Computed values

## Cu4Ga3AlSe8 (P1), (001) surface, Cu termination above Se, Cu, Se, Ga, Se, Ga, Se, Cu, Se, Cu, Se and Al and, on the other side, Se termination above Ga, Se and Al
r2SCAN results
mean surface energy: 0.46 J/m²
mean tensile surface stress averaged over directions: 0.1 N/m